DFT results

- TaCo (P63/mmc), (10-10) surface, 8.6 Å film: PBEsol N(E) within ~0.2 eV of E_F 1.225 states/eV per atom
- Nb₂Rh(101) slab (No. 140), 10.0 Å thick layer: PBEsol N(E) within ~0.2 eV of E_F 1.159 states/eV per atom